formula & symmetry & case & functional & calculated bandgap energy [eV] \\
\hline
yttrium aluminum silicide Y$_{2}$AlSi$_{2}$ & Immm, orthorhombic & ε$_{biax}$ = -0.5% in the (001) plane & HSE06 & 0.00 \\
magnesium nickel oxide Mg$_{2}$NiO$_{3}$ & Immm, orthorhombic & - & PBEsol+DMFT & 5.37 \\
LiHgBr3 & C2/m & - & HSE06+D3(BJ) & 3.02 \\
Hg4CdSeTe4 & R3m & - & B3LYP & 0.23 \\